First-principles data

According to PBE, the (001) surface of C54 TiGe2 (space group Fddd) (11.0 Å film) has a work function of 4.1 eV.
At the r²SCAN level, NbW₄(110) surface (space group I4/mmm) (6.7 Å thick) shows a work function of 4.8 eV.
According to PBEsol, the (11-20) surface of B2NP (space group R3m) (4.3 Å film) has a work function of 5.5 eV.
According to PBE+D3(BJ), a (001)-oriented slab of AuO₂ (~7 Å thick, outermost Au replaced by Cu) has a work function of 6.8 eV.
At the LDA level, FePdSi₄(11-20) surface (space group R-3m) (3.8 Å thick) shows a work function of 5.0 eV.
At the MS2 level, a (110) film of Sn (about 10 Å thick) shows a work function of 4.3 eV.
According to PBE, a (001) film of Ag (about 10 Å thick) has a work function of 4.2 eV.
According to r²SCAN, the (11-20) surface of LiCuPb (space group P63/mmc) (4.7 Å film) has a work function of 4.0 eV.
At the r2SCAN+rVV10 level, a two-dimensional crystal of NbWS₂Te₂ (space group Cm) (2L) (remark: doubtful) shows a work function of 5.0 eV.
According to r²SCAN, the (10-10) surface of La2Sn (space group P63/mmc) (19.7 Å film) has a work function of 3.2 eV.
At the PBEsol level, SnSiO₄(100) surface (space group C2) (5.0 Å thick) shows a work function of 6.8 eV.
According to PBE, the (100) surface of TiNiSi (space group P4/nmm) (7.2 Å film) has a work function of 4.3 eV.
At the PBEsol level, AuCu₃(11-20) surface (space group R-3m) (6.7 Å thick) (remark: doubtful: the k-mesh, or the interpolation on it, may be too coarse) shows a work function of 4.6 eV.
At the HSE06 level, a two-dimensional crystal of MoSeTe (remark: doubtful: this k-mesh is coarse for a metal) shows a work function of 4.6 eV.
At the optB86b-vdW level, a (001)-oriented slab of CoAl₆ (~13 Å thick, outermost Al replaced by Ga) shows a work function of 4.3 eV.
At the r2SCAN+rVV10 level, Pb_Ga in a sheet of AlGaTe₂ (x_Pb = 12.5%) shows a work function of 4.3 eV.
At the PBE level, K₅AuSb₂(10-10) surface (space group R-3m) (6.9 Å thick) shows a work function of 2.5 eV.
According to PBE, a (100)-oriented slab of TaAl₃ (~8 Å thick, outermost Al replaced by Ga) has a work function of 4.4 eV.
At the PBEsol level, L11 CuNi(11-20) surface (8.7 Å thick) shows a work function of 4.6 eV.
According to PBE, a (10-10)-oriented slab of PtTe₂ (~14 Å thick, outermost Te replaced by Se) has a work function of 5.3 eV.
At the PBE level, HfTiN(100) surface (space group Pmn2₁) (4.7 Å thick) shows a work function of 3.5 eV.
At the PBE level, the (100) surface of MoPt (space group Pmma) (4.5 Å film) shows a work function of 5.0 eV.
According to r²SCAN, FeB-type HfSi(100) surface (3.4 Å thick) has a work function of 3.1 eV.
According to r²SCAN, Ti₃NbCN₃(11-20) surface (space group R3m) (7.6 Å thick) has a work function of 3.2 eV.